First-principles data

We ran r²SCAN on Ag2MgGeO4 (Pc, no. 7) and found that its ρ_calc is 5.67 g/cm3, its energy above the convex hull of competing phases is 39 meV per atom and its cohesive energy per atom is 4.32 eV atom⁻¹. We ran r²SCAN on ZnMnSi2O6 (C2/c, no. 15) and found that its compression modulus is 95 GPa. We ran r²SCAN on Li2Sr3Nb4O13 (I4/mmm) and found that its net spin moment is 0.00 Bohr magnetons per atom. When Y4ZrN5 (C2/m) (spin-orbit: if heavy) is calculated with r²SCAN, the r2SCAN electron-phonon resistivity at 300 K in the lowest-resistivity direction, including any SOC correction is 17.85 μΩ-cm, the ratio of worst-direction to best-direction resistivity in r2SCAN, after any SOC correction is 1.31, the phonon-limited resistivity at 77 K from the Ziman formula (r2SCAN, including any spin-orbit correction) is 1.06 μΩ-cm, the temperature coefficient of the phonon-limited resistivity at 300 K (r2SCAN, with any spin-orbit correction) is 0.476 % per K, the Drude relaxation time at 300 K (r2SCAN, with any spin-orbit correction) is 15.0 fs and the plasma energy ħω_p calculated with r2SCAN, including any SOC shift is 4.04 eV.